Simulation summary

Formula  Case  Method  Remark  Result
wurtzite GaN doped with Zr (12.5% of cation sites), charge-compensated by cation vacancies (4.17% of cation sites)  cell relaxed to zero stress, single Ga40Zr6N48 SQS, lowest-energy polarization inversion path found with no imposed uniformity, 48 f.u.  r²SCAN+rVV10  -  volume per cation site (at the transition state) 23.90 Å³; c/a ratio (at the transition state) 1.618; theoretical band gap (at the transition state) 2.01 eV
polar orthorhombic (Pca21) Hf0.5Zr0.5O2 with Al on 6.25% of the cation sites and compensating vacancies on 1.56% of the O sites  clamped to the polar phase's (111) plane at +1% biaxial strain, in its own lowest orientation, one quasi-random Hf15Zr15Al2O63 cell  r²SCAN+rVV10  -  volume per cation site 33.53 Å³; mean in-plane stress (positive if tensile) 2.7 GPa
Zn-Si co-doped wurtzite AlN with 16.7% Zn and 16.7% Si on the cation sites  (0001) film, 0% epitaxial strain, one Al32Zn8Si8N48 SQS supercell  r²SCAN+rVV10  -  volume per cation site 20.77 Å³; c/a ratio 1.613; mean internal parameter u 0.3792; mean in-plane stress (positive if tensile) 0.0 GPa
wurtzite AlN with Mg on 8.33% of the cation sites and Hf on 8.33% of the cation sites  (0001) film at -1% biaxial strain, one quasi-random Al40Mg4Hf4N48 cell  r²SCAN+rVV10  -  volume per cation site 21.49 Å³; c/a ratio 1.604; mean internal parameter u 0.3829; mean in-plane stress (positive if tensile) -4.3 GPa
polar orthorhombic (Pca21) ZrO2 with Gd on 6.25% of the cation sites, Sc on 6.25% of the cation sites and compensating vacancies on 3.12% of the O sites  stress-free, one quasi-random Zr28Gd2Sc2O62 cell, lowest unconstrained path found for polarization reversal in 32 formula units  r²SCAN+rVV10  a more distorted form of the stress-free polar phase is lower; 4f levels left out  volume per cation site (at the transition state) 34.24 Å³; theoretical band gap (at the transition state) 4.12 eV
polar orthorhombic (Pca21) ZrO2 with Ba on 3.12% of the cation sites and compensating vacancies on 1.56% of the O sites  uniform cation-plane-crossing switching path through Pbcm (oxygen crosses), (001) film, ε_biax = 0%, one quasirandom Zr31BaO63 cell  r²SCAN+rVV10  -  volume per cation site (at the transition state) 33.52 Å³; theoretical band gap (at the transition state) 3.85 eV
Mg-Zr co-doped h-BN-like AlN (16.7% Mg, 16.7% Zr of cation sites), constrained to be planar  unstressed, disorder represented by a single Al32Mg8Zr8N48 quasirandom cell  r²SCAN+rVV10  -  volume per cation site 21.74 Å³; c/a ratio 1.261
Ge-doped polar orthorhombic Hf0.5Zr0.5O2 (Pca2₁) with Ge on 6.25% of cation sites  film orientation (111), 0% biaxial strain, single quasi-random Hf15Zr15Ge2O64 supercell, lowest unconstrained path located for switching 32 formula units  r²SCAN+rVV10  the saddle is unconfirmed  volume per cation site (at the transition state) 33.51 Å³; theoretical band gap (at the transition state) 4.59 eV